PET-OMat-S+D3(BJ) (machine-learned potential) gives the (11-20) facet of GaBP2 (space group P3m1) (7.0 Å thick layer) a γ_surf of 0.77 J/m^2.

PET-MAD-S 1.6 (machine-learned potential) gives a neutral Mg vacancy (13-fold site) in Mg5Rh2Pt (space group Pbam) (32-atom cell, from the pure elements) a defect formation energy of 2.53 eV.